GGA-PBEsol predicts that Ti2GaO in R3m (remark: without LO-TO splitting) has a highest phonon wavenumber at q = 0 (without LO–TO splitting) of 521 1/cm.